| compound | symmetry | case | method | remark | result |
|---|---|---|---|---|---|
| Pt2Pd(110) slab | I4/mmm, tetragonal | thickness t = 3.9 Å | r2SCAN | doubtful | density of states within about 0.2 eV of the Fermi level 1.761 states/eV per atom |
| ordered Zr0.5Ti0.5MoC2(010) slab | C2/m, monoclinic | thickness t = 7.7 Å | LDA | - | density of states within about 0.2 eV of the Fermi level 0.592 states/eV per atom |
| Ti6Ta2Mo | P-3 | (11-20) surface, 15.7 Å film | PBEsol | - | density of states within about 0.2 eV of the Fermi level 1.199 states/eV per atom |
| GdOs2(10-10) slab | P6_3/mmc, hexagonal | thickness t = 9.1 Å | PBEsol | - | density of states within about 0.2 eV of the Fermi level 1.296 states/eV per atom; spin polarisation near the Fermi level 3.11 %; largest spin moment on one atom 7.033 μB |
| CsCuF3(100) slab | P4/mbm, tetragonal | thickness t = 12.9 Å | PBEsol+D3 | - | density of states within about 0.2 eV of the Fermi level 0.222 states/eV per atom; spin polarisation near the Fermi level 0.49 %; largest spin moment on one atom 0.027 μB |
| La2YSc(11-20) slab | R3m, rhombohedral | thickness t = 5.3 Å | PBEsol | - | density of states within about 0.2 eV of the Fermi level 1.950 states/eV per atom |
| CeSb | Fm-3m | (001) surface, 12.5 Å film | PBEsol+SOC | - | density of states within about 0.2 eV of the Fermi level 4.624 states/eV per atom; largest spin moment on one atom 0.690 μB; largest orbital moment on one atom, in size 0.754 μB |
| ordered NiGe0.5Si0.5(001) slab | P2_1/m, monoclinic | thickness t = 11.3 Å | LDA | - | density of states within about 0.2 eV of the Fermi level 0.429 states/eV per atom |